Q: What does HISS give for SnTaZrS6 (space group P3m1) (at 3 GPa)?
A: The average DOS within approximately ±0.2 eV of the Fermi level is 0.219 states/eV per atom.